BEEF-vdW predicts that CrFe$_{2}$Co in No. 119 (remark: doubtful) has a magnetic moment of 0.84 μB per atom. SevenNet-0 (machine-learned potential) predicts that FeNiHf$_{2}$O$_{6}$ in No. 146 has a volume of 11.9 Å³ per atom.